First-principles data

| Compound | Space group | System | Functional | Remark | Result |
|---|---|---|---|---|---|
| clean aluminum (111) surface | - | ordered monolayer of the thiol C6H6S (R-SH → RS* + ½ H2, R = phenyl), surface density 4.84 molecules per nm², 2 in each cell | BEEF-vdW on rev-vdW-DF2 geometries | this kind of calculation missed its lab check; such changes were mostly too negative; a thicker slab binds a little more weakly | work function shift ΔΦ on coating -0.73 eV |
| amorphous SiO2 with 2.1 OSiMe3 and 2.1 OH per nm² | - | surface Si atom (bonded to O and 2 C, and to O of the adsorbate; 1.2 Å below the adsorbate-free surface's top heavy atom) beside reacted CF3COOH (turned into C3H4F3O2 (with CH3 from the slab, on Si)), coverage 0.69 per nm² | r²SCAN ΔSCF on r²SCAN+rVV10 geometries | its lab check passed, but had no case like this; one small patch, and a learned potential made the glass; the surface is metastable, as it has a lower form; other products may be lower | Si 2p3/2 BE (vs. E_vac of the adsorbate-free surface, one-point calibration to experiment) 106.39 eV; ΔEB(Si 2p3/2) relative to the substrate line -1.99 eV; ΔBE_initial(Si 2p3/2) vs. substrate peak -1.81 eV; Si 2p3/2 core-level shift from the substrate line (final-state part only) -0.18 eV |
| amorphous In-Ga-O with In:Ga = 2:1 | - | In atom (bonded to 5 O; to 6 O without the defect; 2.52 Å from the defect) at an O vacancy (charge +2; the missing O was bonded to 2 In and 1 Ga; nearest metals Ga at 2.0 Å, In at 2.0 Å, In at 2.5 Å, In at 3.4 Å and In at 3.4 Å) | r2SCAN | such values missed their lab check, which had only other elements; a learned potential made the glass | nuclear quadrupole interaction constant C_Q(¹¹⁵In) 285 MHz; asymmetry parameter of the nuclear quadrupole interaction 0.76 |
| hydroxyl-covered (0001) face of alpha-Al₂O₃ bearing 15.3 bridged OH groups per square nanometre | - | C atom (in C4H10AlO3; bonded to 2 H, C and Al; one of 2 alike) of the adsorbed product of the step O-AlEt2* + O3 → O-AlEt(CH2CH2-OOOH)* (earlier: AlEt3 monomer binds at O-H and loses Et as C2H6), coverage 0.73 × 10¹⁴ cm⁻² | r²SCAN on r²SCAN+rVV10 geometries | the product may have lower forms | atoms-in-molecules (AIM) charge on C in the ground state -0.63 e; net Bader charge of the core-ionized carbon atom, core-hole charge included -1.28 e; Bader electron gain ΔN of the adsorbate in response to core ionization (overestimates the transferred charge) 0.11; peak-to-peak variation of the initial-state carbon 1s shift among like atoms 0.16 eV |
| GaN capped with SiO₂ on its polar surfaces | - | Ga atom (bonded to 1 O at 1.79 Å and 2 N at 1.84 to 1.85 Å; bonded to the added O; 0.9 Å into the GaN from the interface at the Ga face (0001) of GaN) at a Ga dangling bond (backed by three N) with added O (charge +1; 0.3 Å into the GaN from the interface at the Ga face (0001) of GaN) in a stack | PBEsol ΔSCF on HSE06 geometries | atoms' shifts narrowly missed their lab check; one small model of the interface | Ga 2p BE shift vs. the same atom without the defect 1.57 eV; ΔEB^initial(Ga 2p) vs. the same atom without the defect 1.46 eV; final-state (screening) contribution to the Ga 2p binding energy shift relative to the same atom in the defect-free structure 0.11 eV |
| O interstitial in amorphous In-Ga-Zn-O (In:Ga:Zn = 2:1:2) | - | site whose relaxed q = 0 state is a peroxy group, bonds in Å: first O to Zn 1.95 and In 2.14, second O to In 2.17 and 2.34 | r2SCAN | a learned potential made the glass; not checked against measurements, and a related check on crystals missed; a single hole may be bound too weakly; one site in one model | (-/0) defect level below the bottom of the conduction band 0.34 eV; acceptor ionization energy (-/0) 0.96 eV |
| zircon-type hafnium(IV) silicate | - | B_Si–Y_Hf center, charge -1, spin 1/2, about Cs symmetry, nucleus: O with 1 B at 1.48 Å, 1 Hf at 2.20 Å and 1 Y at 2.44 Å, with the most spin | HSE06 | the sign means little, as η is near 1 | electric quadrupole interaction constant eQV_zz/h of O-17 8.98 MHz; nuclear quadrupole coupling asymmetry η 0.90 |
| bare Pt(111) surface | - | C atom (in C12H9Co2O6; bonded to 4 C) of reacted dicobalt hexacarbonyl tert-butylacetylene (split into C12H9Co2O6 (on Pt) and H (on Pt)), coverage 0.94 × 10¹⁴ cm⁻² | PBEsol ΔSCF on r²SCAN+rVV10 geometries | its lab check passed, but had no case like this; other products may be lower | C 1s binding energy (referenced to the Fermi level, calibrated to one measured line) 284.42 eV |
| inward diffusion of N at the Co/Si-terminated CoSi(100) surface | - | the most weakly bound atom of an adsorbed layer of 5.1 N atoms/nm² (4 per cell), with the others left on the surface, from its most stable site on the surface to that up to 2.15 Å deep | BEEF-vdW on rescaled rev-vdW-DF2 geometries | not checked against measurements; metastable, as a structure with two adatoms bonded lies lower; the saddle leads to a state with a displaced host atom | overall activation barrier Ea (not ZPE-corrected) 0.84 eV |
| HF-induced Si–C bond scission in Si(OH)₃–CH₃ (low-k OSG cluster model) in water | - | 6 further explicit waters, etchant at 1 mol/L, a second alternative to the lowest path found, dissociative path | PBE0-D3(BJ)/SMD//B3LYP-D4 | this method missed its lab check; rough, as a constrained structure stands in for a saddle | activation free energy at 25 °C (largest rise from the reactants or any earlier minimum) 171.6 kJ/mol |
| GaN(101̄0) (clean surface) | - | Cl atom (bonded to Ti, and to Ga of the surface; one of 4 alike) of intact adsorbed TiCl4, coverage 1.01 × 10¹⁴ cm⁻² | r²SCAN+rVV10 | partly dissociated, with a bond stretched by over 18% | d(Cl–Ti) 2.55 Å; Cl(adsorbate)-Ga(surface) bond distance 2.38 Å; height relative to the topmost heavy atom of the surface before adsorption 2.0 Å |
| diffusion of the pair of substitutional Ta and a vacancy on Si sites in bulk fluorite NiSi2 | - | - | RPBE | not checked against measurements | diffusion barrier 1.52 eV |
| wurtzite ZnO | P63mc | interstitial Br, in the lowest form on its migration path | PBEsol | a rival form or path lies close; not checked against measurements | minimum principal component of the elastic dipole tensor, charge state -1, Fermi level at the valence band maximum (positive for expansion) 19.9 eV; intermediate principal value of the force dipole tensor (elastic dipole, positive for dilation of the crystal) in the -1 charge state, EF at the valence band top 20.2 eV; highest principal component of the elastic dipole tensor, P_max (charge state -1, Fermi level at the valence band maximum, positive for expansion of the host) 23.1 eV |
| elementary step SiClF₃* → SiF₃* + Cl* on the Si-terminated ZrSi₂(021) surface, axes c < a < b | - | - | harmonic transition-state theory on RPBE//rev-vdW-DF2 | DFT didn't follow the whole path | 300 °C reverse rate constant per site at unit coverages, log10(k/s⁻¹) -6.1; log10 of the probability of reaction per surface impingement from the gas at 300 °C -15.1 |
| a-In–Ga–Zn–O with cation ratio In:Ga:Zn = 10:1:1 | - | O atom (bonded to 3 In and 1 Zn; 3.84 Å from the defect) at an O vacancy (charge +2; the missing O was bonded to 2 In and 1 Zn; nearest metals Zn at 2.2 Å, In at 2.3 Å, In at 2.9 Å, Ga at 3.0 Å and In at 3.6 Å) | r2SCAN | such values missed their lab check; a learned potential made the glass | ¹⁷O quadrupole coupling constant (C_Q) 3.35 MHz; asymmetry parameter of the nuclear quadrupole interaction 0.23 |
| zircon-type ZrSiO₄ | - | interstitial Au diffusion, path: the lowest for long-range travel along one line, charge -1 | PBEsol | not checked against measurements | activation energy for migration 0.36 eV |
| amorphous In-Ga-O with In:Ga = 1:2 | - | Ga atom (bonded to 5 O at 1.90 to 1.97 Å), defect-free, melt-quenched sample 8 | r2SCAN | such values missed their lab check; a learned potential made the glass | C_Q (e²qQ/h) of ⁷¹Ga 14.8 MHz; asymmetry parameter of the nuclear quadrupole interaction 0.46 |
| Ru(101̄0) whose terrace holds 1.1 F atoms per nm² | - | etch step *RuO + *F → RuOF(g) (the Ru is an adatom, and takes F from the terrace), cell area 0.92 nm² | RPBE//r²SCAN+rVV10 | not checked against measurements; its electronic state is in doubt; r2SCAN+rVV10's magnetism here may be an artefact; the open-shell product is less sure | overall barrier including desorption (largest rise from any state to a later one) 4.69 eV |
| solid Ru(C20H28) (C20H28 has SMILES CC(C)(C)C([c-]1cccc1)C([c-]1cccc1)C(C)(C)C) | - | molecular crystal, space group P21212, 2 formula units per primitive cell, an ordered model of a disordered crystal | rev-vdW-DF2 | - | D_calc 1.506 g cm⁻³; lattice constant along the shortest cell axis 7.750 Å; middle lattice constant 9.693 Å; max(a, b, c) 10.846 Å; wavenumber of the lowest-lying optical phonon at the Brillouin zone center 27 cm-1 |
| OH-functionalized amorphous Ta₂O₅ at 4.7 OH/nm² | - | etch step *Ta + *OH + HF(g) + HF(g) → *Ta-F + HF(g) + H2O(g) (HF turning OH into H2O, with a second HF as the proton's relay), at a site with one Ta that starts bonded to O at 1.88, O at 1.89, O at 1.90, O at 1.91 and O at 2.05 Å, 1.27 nm² cell | rev-vdW-DF2//r²SCAN+rVV10 | not checked against measurements; a barrierless path may exist; a higher saddle may lie on the way; a lower path may exist; one patch of a glass that a learned potential made; the surface is metastable, as it has a lower form | energy barrier from the adsorbed reactants to the transition state 0.49 eV; barrier height relative to the separated reactants -0.86 eV; reverse activation barrier with respect to the adsorbed final state 0.74 eV; overall energy barrier (largest increase from any state to a subsequent one, including desorption) 1.19 eV |
| Lu2Ni2Al | Immm | - | r²SCAN + Boltzmann transport | this method missed its lab check | a-axis phonon-limited resistivity at 295 K 10.4 uOhm cm; electron-phonon resistivity at 295 K along [010] 43.9 uOhm cm; ρph along the c axis at 295 K 22.5 uOhm cm; ρph,avg at 295 K (average over directions) 18.4 uOhm cm |
| antipolar orthorhombic (Pbca) Hf0.5Zr0.5O2 with Ca on 6.25% of the cation sites and compensating vacancies on 3.12% of the O sites | - | clamped to the polar phase's (111) plane at +2% biaxial strain, in its own lowest orientation, one quasi-random Hf15Zr15Ca2O62 cell | r²SCAN+rVV10 | not checked against measurements | film energy relative to the polar orthorhombic phase (Pca2_1) film -9.0 meV per formula unit |
| amorphous In-Ga-Zn oxide (In:Ga:Zn = 1:1:2) | - | O atom (neighbours Zn at 2.00 Å (which has 4 O), Zn at 2.02 Å (4 O), Zn at 2.03 Å (4 O), In at 2.17 Å (6 O); 3.62 Å from the defect) at an O vacancy with one H 3.4 Å away (charge -1; as H on metal; the missing O was bonded to 1 Ga and 3 Zn; the metals nearest to the vacant site are Zn at 1.5 Å, Ga at 1.6 Å, Zn at 2.8 Å, Zn at 3.3 Å and Zn at 3.4 Å) | LAK ΔSCF on r²SCAN geometries | not checked against measurements; a learned potential made the glass; metals trap two of the electrons, and in HSE06 such forms are almost never as stable as charge +1; without the cell's charged background, about 0.2 eV higher per unit of positive charge | EB(O 1s) − ⟨EB(O 1s, defect-free film)⟩ -0.44 eV |
| Si–O scission in Si(OH)₃-OH by HF₂⁻(aq) | - | 6 extra explicit H2O, [etchant] = 1 M, associative alternative to the lowest pathway found | LC-ωPBE-D3(BJ)/SMD//B3LYP-D4 | this method missed its lab check | activation free energy at 25 °C (largest rise from the reactants or any earlier minimum) 60.5 kJ/mol |